| formula | symmetry | system | functional | remark | result |
|---|---|---|---|---|---|
| WMo2VC4 | Pmm2 | - | r2SCAN meta-GGA | - | electronic density of states near the Fermi level (within about 0.2 eV) 0.433 states/eV per atom |
| WMo | Cmmm | - | DFT-LDA | - | electronic density of states near the Fermi level (within about 0.2 eV) 0.557 states/eV per atom; ⟨v_F⟩ 7.822 10⁵ m/s |
| Hf2V2C3N | Pmmm | - | DFT (PBEsol) | - | electronic density of states near the Fermi level (within about 0.2 eV) 0.396 states/eV per atom; Hill shear modulus 190.4 GPa; modulus of elasticity (Hill average) 461.8 GPa; Hill-averaged Poisson ratio 0.213; longitudinal sound velocity v_l (polycrystalline) 7.225 km s⁻¹; transverse sound velocity v_t of the polycrystalline aggregate 4.364 km s⁻¹ |
| PrCoSi | P4/nmm | - | LDA+SOC | 4f moments left out | electronic density of states near the Fermi level (within about 0.2 eV) 0.776 states/eV per atom; highest spin magnetic moment among all atomic sites 0.185 μ_B; magnitude of the largest atomic orbital magnetic moment 0.005 μ_B |
| Zr3Ti2Zn | P4/mmm | - | r2SCAN meta-GGA | - | electronic density of states near the Fermi level (within about 0.2 eV) 1.329 states/eV per atom |
| Fe4Pd5 | I4/mmm | - | HISS | doubtful: it relaxed to a cell whose proportions differ from the given one's by over 8% | electronic density of states near the Fermi level (within about 0.2 eV) 0.288 states/eV per atom; spin polarization near E_F -26.83 %; highest spin magnetic moment among all atomic sites 3.573 μ_B |
| HfZrMoRh | P4mm | at 6 GPa | r2SCAN+SOC | - | electronic density of states near the Fermi level (within about 0.2 eV) 0.767 states/eV per atom; ⟨v_F⟩ 3.457 10⁵ m/s |
| L12 Ni3Pd | Pm-3m | - | r2SCAN meta-GGA | - | electronic density of states near the Fermi level (within about 0.2 eV) 1.293 states/eV per atom; spin polarization near E_F -79.53 %; highest spin magnetic moment among all atomic sites 0.841 μ_B |
| LaAgSi | I41md | - | rMS-RPBEl | - | electronic density of states near the Fermi level (within about 0.2 eV) 0.748 states/eV per atom |
| BaMg | Imma | - | N12 | - | electronic density of states near the Fermi level (within about 0.2 eV) 1.080 states/eV per atom; ⟨v_F⟩ 3.619 10⁵ m/s |
| Co2NiAl2 | R3m | - | AM05 | - | electronic density of states near the Fermi level (within about 0.2 eV) 1.048 states/eV per atom; spin polarization near E_F -60.24 %; highest spin magnetic moment among all atomic sites 1.050 μ_B |
| Zr2TiTe6 | C2/m | - | revTPSS | - | electronic density of states near the Fermi level (within about 0.2 eV) 0.338 states/eV per atom |
| PdCuS2 | Pmna | - | r2SCAN+SOC | - | electronic density of states near the Fermi level (within about 0.2 eV) 0.282 states/eV per atom |
| MgAuGaSe3 | Cm | keeping the MgAgGaSe3 lattice | TM | - | electronic density of states near the Fermi level (within about 0.2 eV) 0.035 states/eV per atom |
| W2CuAl | Pmmm | keeping the Ti2CuAl lattice | r2SCAN+SOC | - | electronic density of states near the Fermi level (within about 0.2 eV) 0.552 states/eV per atom; ⟨v_F⟩ 4.345 10⁵ m/s |
| Ca2AuSb | P4/mmm | - | DFT-LDA | - | electronic density of states near the Fermi level (within about 0.2 eV) 0.296 states/eV per atom; ⟨v_F⟩ 6.701 10⁵ m/s |